DFT results

[PBEsol] α-cristobalite SiO2(101) surface with 4.9 single silanol groups per nm², band of the O-H stretch of hydrogen-bonded OH bonded to Si (one mode per cell) at the reacting site after the step Hf-O-H* + HfCl4 → Hf-O-HfCl3* + HCl (earlier: HfCl4 binds at O-H and loses Cl as HCl, then H2O replaces the grafted group's Cl with OH, releasing HCl (three times)), cell covering 1.6 square nanometres (remark: the product may have lower forms): average length of the bonds undergoing the stretching vibration = 0.992 Å
[PBEsol] otherwise H-passivated (110) surface of Si, band of the Si-H stretch of SiH bonded to three Si (2 modes per cell) at the reacting site before the step Cl* + H* → HCl(g) (at two bonded surface atoms (Si-Cl and Ge-H)), cell covering 1.3 square nanometres: average length of the bonds undergoing the stretching vibration = 1.505 Å